BaGaH5 [Pmn21] by r2SCAN meta-GGA → calculated electronic band gap 3.59 eV
Zr5Te6 [P-3m1] by r2SCAN+rVV10 → atomic volume 25.8 Å^3/atom
NaCuTe(001) [P4/nmm] by HSE06, as a correction to r2SCAN → ionisation energy calculated with HSE06 3.35 eV, E_vac − EC (HSE06) 1.71 eV
SmRuGe [P4/nmm] by r2SCAN meta-GGA → shear modulus 50 GPa, elastic modulus (E) 127 GPa